Computed values

r2SCAN gives Li3Be2B (space group R-3m) (no spin) a calculated VBM–CBM gap of 0.00 eV.